DFT results

- ZnS (F-43m), undissociated 60° dislocation, Burgers vector 1/2⟨110⟩, line along ⟨110⟩, glide plane (111), core structure: glide set, with a 5/7 ring and a single period, dipole array with cores 19 Å apart: HSE06 on r2SCAN geometries (remark: not checked against measurements) line energy (core and elastic parts, mean of the S and Zn cores) 1.053 eV/Å
- InN (P6_3mc), mixed threading dislocation, Burgers vector 1/3⟨11-23⟩, line along [0001], glide plane (1-100), lowest core structure found, dipole array with cores 19 Å apart: LAK on r2SCAN geometries (remark: not checked against measurements; the cell has little or no gap, so it may not be converged; the lowest core is split in two, so its energy depends on the cell) line energy (core and elastic parts, mean of two unlike cores) 2.603 eV/Å
- Co (P6_3/mmc), edge-character basal-slip ⟨a⟩ dislocation, Burgers vector 1/3⟨11-20⟩, line along ⟨1-100⟩, glide plane (0001), dipole array with cores 22 Å apart: r2SCAN on RPBE geometries (remark: not checked against measurements; this method wrongly puts fcc cobalt below hcp) line energy (core and elastic parts) 0.664 eV/Å
- Pd (Fm-3m), 1/2⟨110⟩ edge dislocation, Burgers vector 1/2⟨110⟩, line along ⟨112⟩, glide plane (111), dipole array with cores 24 Å apart: RPBE on PBEsol geometries (remark: not checked against measurements) line energy (core and elastic parts) 0.575 eV/Å
- InAs (F-43m), Frank partial bounding an extrinsic stacking fault, Burgers vector 1/3⟨111⟩, line along ⟨110⟩, fault plane (111), lowest core structure found, dipole array with cores 22 Å apart: LAK on r2SCAN geometries (remark: not checked against measurements; the cell has little or no gap, so it may not be converged) line energy (core, elastic and stacking fault parts, mean of the As and In cores) 0.833 eV/Å
- Si (Fd-3m), screw-oriented perfect dislocation, Burgers vector 1/2⟨110⟩, line along ⟨110⟩, core structure: glide set, reconstructed with a double period, dipole array with cores 19 Å apart: dielectric-dependent r2SCAN hybrid on r2SCAN geometries (remark: not checked against measurements) line energy (core and elastic parts) 0.952 eV/Å
- C (Fd-3m), 30° Shockley partial, Burgers vector 1/6⟨112⟩, line along ⟨110⟩, glide plane (111), core structure: glide set, with its core atoms paired along the line, dipole array with cores 11 Å apart: HSE06 on r2SCAN geometries (remark: not checked against measurements) line energy (core, elastic and stacking fault parts) 1.594 eV/Å
- CdTe (F-43m), 30° Shockley partial, Burgers vector 1/6⟨112⟩, line along ⟨110⟩, glide plane (111), core structure: glide set, unreconstructed, dipole array with cores 22 Å apart: dielectric-dependent r2SCAN hybrid on r2SCAN geometries (remark: not checked against measurements) line energy (core, elastic and stacking fault parts, mean of the Cd and Te cores) 0.213 eV/Å